Simulation summary

compound & system & theory & remark & initial-state O 1s binding-energy shift (relative to its element's mean in the defect-free film) [eV] & initial-state O 1s binding-energy shift (relative to the same atom without the defect) [eV] \\
\hline
amorphous InGaZnO₄ & O atom (bonded to 1 In and 2 Ga; 2.97 Å from the defect) (the lower in shift of 2 such) at an O vacancy holding one H (charge +1; as H on metal; the missing O was bonded to 2 In and 1 Ga; nearest metals Ga at 1.8 Å, In at 2.2 Å, In at 3.0 Å, Ga at 3.7 Å and Ga at 3.7 Å) & r²SCAN & not checked against measurements; a learned potential made the glass; without the cell's charged background, about 0.2 eV higher per unit of positive charge; with the core hole its sign may differ & 0.06 & 0.06 \\